Computed values

At the AFQMC level, B2CO [I-42d] shows a cohesive energy (E_coh) of 6.571 eV per atom.
According to AFQMC, zinc-blende MgS has a cohesive energy (E_coh) of 3.983 eV per atom. As measured, MgS (Fm-3m) has a cohesive energy of 739 kJ/mol, or 3.83 eV per atom (heats of formation).